DFT results

When Ga$_{4}$Br$_{3}$Cl (Cm, No. 8) is calculated with rVV10, the Voigt–Reuss–Hill shear modulus is 10.63 GPa, the VRH Young's modulus is 26.59 GPa, the maximum zone-centre vibrational frequency of the computational cell is 292.9 cm-1, the ΔE$_{mix}$ vs. Cmcm GaCl and Cmcm GaBr is 2.339 meV per atom and the Poisson's ratio from the Hill-averaged bulk and shear moduli is 0.251.

We ran PET-OMAD-S (machine-learned potential) on Ta$_{2}$NbV$_{2}$N$_{5}$ (P3m1, No. 156) and found that its Voigt–Reuss–Hill shear modulus is 212.5 GPa, its VRH Young's modulus is 519.2 GPa, its C11 is 568.6 GPa, its C12 is 164.5 GPa, its C13 is 151.1 GPa and its C33 is 741.7 GPa.

We ran PET-OMat-S (machine-learned potential) on TiTaWAl (P4mm, No. 99) and found that its Voigt–Reuss–Hill shear modulus is 80.68 GPa, its VRH Young's modulus is 208.3 GPa, its C11 is 263.1 GPa, its C12 is 135.0 GPa, its C13 is 117.7 GPa and its C33 is 233.7 GPa.

When Cs6B2AsP3 (P1) is calculated with MACE-MPA-0 (machine-learned potential), the Voigt–Reuss–Hill shear modulus is 5.85 GPa, the VRH Young's modulus is 15.13 GPa, the Poisson's ratio from the Hill-averaged bulk and shear moduli is 0.293, the isotropic aggregate V$_{P}$ is 2.372 km/s, the polycrystalline transverse sound velocity is 1.283 km/s and the elastic Debye temperature θ$_{D}$ is 126.3 K.